{"compound": "Al₂GaY", "space_group": "No. 123", "system": "neutral Y interstitial, 32-atom cell, chemical potentials of the pure elements", "method": "vdW-DF2", "remark": "doubtful: it includes the strain energy of another functional's geometry", "defect formation enthalpy ΔHf [eV]": 2.1}
{"compound": "AlIn₄Mg₅", "space_group": "No. 123", "system": "(110) surface plane, 6.8 Å slab", "method": "PBEsol", "vacuum work function [eV]": 3.9}
{"compound": "Mg₂Ca₆N", "space_group": "No. 225", "system": "neutral vacant N site, 36-atom cell, chemical potentials of the pure elements", "method": "PBEsol", "defect formation enthalpy ΔHf [eV]": 2.9}
{"compound": "SnN2", "space_group": "Pa-3", "system": "(001) surface, 7.6 Å film", "method": "HSE12s", "electron affinity (EA) [eV]": 3.4}
{"compound": "Ni2CuSb", "space_group": "Fm-3m", "system": "neutral Cu vacancy, 32-atom cell", "method": "vdW-DF3-opt1", "N(E) within ~0.4 eV of EF [states/eV per atom]": 0.555}
{"compound": "Ni₇Co₂", "space_group": "No. 162", "method": "PBEsol", "remark": "without LO-TO splitting", "ω_max(Γ) [1/cm]": 283}
{"compound": "InRuSc", "space_group": "No. 189", "method": "PET-MAD-S 1.6 (machine-learned potential)", "remark": "without LO-TO splitting", "ω_max(Γ) [1/cm]": 238}
{"compound": "Sc₆As₂S", "space_group": "No. 12", "system": "(010) surface plane, 7.4 Å slab", "method": "HSE06", "computed band-gap energy [eV]": 0.0}
{"compound": "Ga₂RuCa", "space_group": "No. 166", "system": "neutral vacant Ru site, 32-atom supercell", "method": "r²SCAN+rVV10", "N(E) within ~0.4 eV of EF [states/eV per atom]": 0.455}
{"compound": "CoRh₄V₄", "space_group": "No. 139", "system": "Au replacing Rh, 1 out of 12", "method": "PBEsol", "N(E) within ~0.4 eV of EF [states/eV per atom]": 1.111}
{"compound": "InCdSbS", "space_group": "No. 160", "system": "(112̄0) surface plane, 4.4 Å slab", "method": "LDA", "VBM depth below vacuum [eV]": 5.6}
{"compound": "SnPt₅", "space_group": "No. 65", "method": "PBEsol", "bulk modulus K [GPa]": 248}
{"compound": "MoZr₂SnS₈", "space_group": "No. 12", "system": "neutral Sn on the S site (next to 1 Sn and 2 Zr), 24-atom supercell", "method": "r²SCAN", "mean outward displacement of first-shell atoms from the defect site [Å]": 0.156, "greatest distance moved by any host atom [Å]": 0.511}
{"compound": "In₅Ti₂", "system": "thin film exposing the (100) face, ca. 10 Å thick, outermost indium exchanged for zinc", "method": "HSE06", "computed band-gap energy [eV]": 0.0}
{"compound": "Zn₃Sr", "space_group": "No. 166", "method": "PBEsol", "C13 [GPa]": 15.93, "C33 [GPa]": 75.51, "C44 [GPa]": 12.49, "Voigt-Reuss-Hill Poisson ratio ν_VRH": 0.281, "polycrystalline P-wave velocity [km/s]": 3.858, "isotropic aggregate VS [km/s]": 2.128}
{"compound": "ZrBrCl", "system": "neutral Br-on-Cl antisite in a sheet, 36-atom cell", "method": "r²SCAN+rVV10+SOC", "remark": "doubtful", "electron affinity (EA) [eV]": 3.1}